Calculated properties

When the Pd₇SnGe₂(100) surface [I4/mmm, tetragonal] (thickness t = 4.0 Å) is calculated with r2SCAN+SOC (remark: doubtful: it includes the strain energy of another functional's geometry), the surface energy σ is 1.3 J/m².

We ran PET-MAD-S 1.6 (machine-learned potential) on the HfZr₂Ru₃(101̄0) surface [P3̄m1, trigonal] (thickness t = 7.9 Å) and found that its surface energy σ is 2.6 J/m².

We ran DFT-r2SCAN on the Fr₂Pd₃Te₄(110) surface [Fmmm, orthorhombic] (thickness t = 11.9 Å) and found that its surface energy σ is 0.5 J/m².

When the K₂NaZnF₆(110) surface [Fm3̄m, cubic] (thickness t = 8.8 Å) is calculated with DFT-HSE06 (remark: doubtful: it includes the strain energy of another functional's geometry), the surface energy σ is 0.4 J/m².

We ran r2SCAN+D3(BJ) on the SrN(001) surface [C2/m, monoclinic] (thickness t = 6.6 Å) and found that its surface energy σ is 0.7 J/m².

When the (100) surface of InGaSSe [Pmn21] (5.8 Å film) is calculated with PET-MAD-S 1.6+D3(BJ) (machine-learned potential), the surface energy σ is 0.8 J/m².

We ran DFT-PBEsol on the (110) surface of TiNbRu2 [P4/mmm] (6.5 Å film) and found that its surface energy σ is 2.6 J/m².

We ran DFT-PBEsol on the (110) surface of Sr4Mg3Al [P4/mmm] (5.7 Å film) and found that its surface energy σ is 0.5 J/m².

When the NbWMo(100) surface [I4mm, tetragonal] (thickness t = 11.1 Å) is calculated with N12 (remark: doubtful: it includes the strain energy of another functional's geometry), the surface energy σ is 3.7 J/m².

We ran DFT-HSE06 on the Ta₅Nb₄Pt(101) surface [P4/mmm, tetragonal] (thickness t = 9.6 Å) (remark: doubtful: it includes the strain energy of another functional's geometry) and found that its surface energy σ is 2.7 J/m².

When the (010) surface of Ga5Ge [Cmmm] (11.9 Å film) is calculated with DFT (LDA) (remark: doubtful: it includes the strain energy of another functional's geometry), the surface energy σ is 0.8 J/m².

When the VCoPtPd(100) surface [I4̄m2, tetragonal] (thickness t = 7.5 Å) is calculated with SevenNet-l3i5 (machine-learned potential), the surface energy σ is 1.9 J/m².